First-principles data

Task: estimate the PBEsol result for the band of the Si-O stretch of OH bonded to Si (mixed with the bend of OH bonded to Si; motion of the slab's own bonds; 6 modes per cell) at the reacting site before the step La-O-H* + HfCl4 → La-O-HfCl3* + HCl (earlier: LaCp3 binds at O-H and loses Cp as CpH, then H2O replaces the grafted group's Cp with OH, releasing CpH (twice)) on α-cristobalite SiO2(101) surface with 4.9 single silanol groups per nm² (in-plane cell area of 1.6 nm²) (remark: other bonds also changed, which the equation doesn't show).
Answer: average length of the stretching bonds 1.645 angstrom

Q: What does DD-PBE0 on HSE06 geometries give for Rh replacing Hf (Rh_{Hf}) in monoclinic hafnium dioxide (charge -2, spin 1/2, about C1 symmetry, nucleus: Hf with 7 O at 1.98 to 2.25 Å, 3.25 Å from the atom with the most spin)?
A: The Voronoi atomic spin population ρ is 0.000 electrons.